With rSCAN, we obtain for a neutral aluminum-site vacancy (2-fold site) in SrNi2Al9 [P6/mmm] (24-atom cell, from the pure elements) (remark: doubtful: it includes the strain energy of another functional's geometry) a formation energy E_f of 0.91 eV.
With HSE06, we obtain for neutral scandium on the hafnium site in ScHf3N2 [P-3m1] (36-atom cell, from the pure elements) (remark: doubtful: it includes the strain energy of another functional's geometry) a formation energy E_f of -0.03 eV.